According to DFT-LDA, ideal β-cristobalite germanium dioxide [Fd-3m, cubic] has an enthalpy of formation of -1.79 eV per atom. As measured, GeO2 (phase not stated) has a formation enthalpy of -536.8 kJ/mol (298 K).